Computed values

VRu4Ge3 in I4/mmm, neutral V-on-Ru antisite, 32-atom cell, from the pure elements by PET-OMat-S (machine-learned potential) => formation energy 0.01 eV
BaLaAl2Ge2 in P-3m1, neutral La vacancy, 54-atom cell, from the pure elements by hybrid DFT (HSE06) (remark: doubtful: it includes the strain energy of another functional's geometry) => formation energy 3.84 eV